Task: estimate the PBEsol result for In$_4$SiCS$_2$ (I-42m).
Answer: bulk modulus B 68 GPa

Task: estimate the r2SCAN result for IrCu (Fddd).
Answer: bulk modulus B 262 GPa

Q: What does GAM give for SrB$_2$C$_2$ (I4/mcm)?
A: The bulk modulus B is 129 GPa.

Task: estimate the BEEF-vdW result for ordered K$_{2.5}$Li$_{0.5}$Sb (R-3m).
Answer: bulk modulus B 13 GPa

Q: What does PET-OMat-S+D3(BJ) (machine-learned potential) give for VSeSN$_3$Cl$_2$ (P-1)?
A: The bulk modulus B is 17 GPa.

Q: What does r2SCAN give for Ru$_2$BC$_3$ (Fmm2)?
A: The bulk modulus B is 239 GPa.

Task: estimate the PBEsol result for Sn$_3$Pd$_2$Ni$_6$Sb (Pmm2).
Answer: bulk modulus B 145 GPa

Task: estimate the rVV10 result for MoTiV$_2$S$_8$ (Pmm2).
Answer: bulk modulus B 52 GPa

Task: estimate the HSE06 result for Al$_2$Mo$_2$TaW$_3$ (Pmm2).
Answer: bulk modulus B 251 GPa

Task: estimate the MACE-MPA-0 (machine-learned potential) result for Zr3Ti2Ag (P4/mmm).
Answer: bulk modulus B 101 GPa

Task: estimate the PBEsol result for InAl$_3$Cd$_2$O$_8$ (R-3m).
Answer: bulk modulus B 168 GPa

Task: estimate the PET-OMAD-S (machine-learned potential) result for CuCdSi$_2$P$_4$ (I-4).
Answer: bulk modulus B 89 GPa

Task: estimate the PET-OMat-S (machine-learned potential) result for BaPbCl4 (P4/mmm).
Answer: bulk modulus B 33 GPa

Q: What does PBEsol give for Sc2Co3Ga (P63/mmc) (remark: doubtful: it relaxed to a cell whose proportions differ from the given one's by over 8%)?
A: The bulk modulus B is 151 GPa.

Q: What does r2SCAN give for PbZnPt$_3$Sb (Amm2)?
A: The bulk modulus B is 123 GPa.

Q: What does PET-OMAD-S (machine-learned potential) give for PdRb$_2$SSe (Imm2)?
A: The bulk modulus B is 31 GPa.

Task: estimate the PBEsol result for CuNi$_4$Co (P4/mmm).
Answer: bulk modulus B 221 GPa

Task: estimate the PET-OMAD-S (machine-learned potential) result for TaW5Pt2 (P-4m2).
Answer: bulk modulus B 286 GPa

Task: estimate the PET-OMat-S (machine-learned potential) result for Cs2PbCl2Br2 (I4/mmm).
Answer: bulk modulus B 14 GPa

Q: What does r2SCAN give for Sc4P3Se (Pm-3m)?
A: The bulk modulus B is 102 GPa.

Task: estimate the PET-OMat-S (machine-learned potential) result for AlGaTe$_3$ (Cc).
Answer: bulk modulus B 22 GPa

Q: What does LDA give for Pb6SnS7 (R-3)?
A: The bulk modulus B is 66 GPa.

Task: estimate the MACE-MPA-0 (machine-learned potential) result for In$_3$RhCa$_3$Ge$_2$ (P-62m).
Answer: bulk modulus B 58 GPa

Q: What does PBEsol give for IrMnSrP$_2$ (I-4m2)?
A: The bulk modulus B is 95 GPa.

Q: What does PET-OMat-S (machine-learned potential) give for Ga$_2$AuLa (Cmcm)?
A: The bulk modulus B is 74 GPa.

Task: estimate the PBEsol result for Pt$_{12}$W (Im-3).
Answer: bulk modulus B 265 GPa

Q: What does PBEsol give for IrNi2AgO6 (R3) (remark: doubtful)?
A: The bulk modulus B is 159 GPa.

Task: estimate the PET-OMat-S (machine-learned potential) result for La8Bi2Sb3AsTe2 (P-1).
Answer: bulk modulus B 52 GPa

Task: estimate the MACE-MPA-0 (machine-learned potential) result for Al$_7$Zn$_2$ (P-31m).
Answer: bulk modulus B 76 GPa

Q: What does r2SCAN give for beta-Y2Si2O7 (C2/m)?
A: The bulk modulus B is 149 GPa.
Experimentally, Y2Si2O7 (γ, P21/c) has a bulk modulus of 112 GPa (ceramic).

Task: estimate the PET-OMat-S (machine-learned potential) result for Ag$_3$AuPt$_2$ (P-3m1).
Answer: bulk modulus B 142 GPa

Q: What does PET-OMat-S+D3(BJ) (machine-learned potential) give for Cd$_2$Si$_2$SbPAs$_2$ (C2)?
A: The bulk modulus B is 64 GPa.